Simulation summary

Compound; Space group; System; Method; Remark; Mean electron mass [m_e]
MgCd3S2Se2; Fmm2; -; r2SCAN; -; 0.17
trigonal SrSbAsO6; P-31c, trigonal; -; PBEsol; -; 0.41
trigonal SrCa2N2; P-3m1, trigonal; -; r2SCAN; -; 0.28
In3Al2PSb4; C2; -; PBEsol; -; 0.04
orthorhombic MgZn3STe3; Amm2, orthorhombic; ε_[100] = -1%, uniaxial; r2SCAN; -; 0.15
triclinic C5H6N2S5; P-1, triclinic; -; HSE06+D3; doubtful; 1.35
tetragonal carbon dioxide; P42/mnm, tetragonal; 2 GPa; HSE06+D3; -; 0.72
tetragonal antimony oxybromide; P4/nmm, tetragonal; biaxially strained by +4.5% in the (001) plane, cell otherwise fixed; HSE06+D3; -; 0.35